First-principles data

rVV10 run on monoclinic In₃Ga₃SeTe₅ (Cm), 2D sheet, 2-layer (remark: doubtful) finished: electron affinity χ = 4.26 eV